DFT results

LiTlHgTe2 [C2/m, no. 12] by HSE -> calculated band gap 1.27 eV
Ta4Mo3 [C2/m, no. 12] by r²SCAN -> average volume per atom 16.9 A^3/atom
TaNbW6(010) surface [Imm2, no. 44], 9.0 Å thick by r2SCAN+SOC (remark: doubtful: it includes the strain energy of another functional's geometry) -> surface energy γ 3.31 J m-2
SnSi5C2 [Pmm2, no. 25] by PET-OMat-S (machine-learned potential) -> average volume per atom 14.9 A^3/atom
CdGa4Sb4S [Cm, no. 8] by r²SCAN -> calculated band gap 0.35 eV
Ti2NbRu6Al3(10-10) surface [P-3m1, no. 164], 3.7 Å thick by rev-vdW-DF2 (remark: doubtful: it includes the strain energy of another functional's geometry) -> surface energy γ 2.86 J m-2
Au3In3BiSb2 [P3m1, no. 156], Ga_Au defect (next to 4 In and 4 Sb), 1/12 substitution by r2SCAN+SOC (remark: doubtful: it includes the strain energy of another functional's geometry) -> substitution energy 0.51 eV
V5Mn6Ge [Cmmm] by PET-OMat-S (machine-learned potential) -> lowest Γ-point phonon frequency excluding acoustic modes (imaginary reported as negative) 162.6 1/cm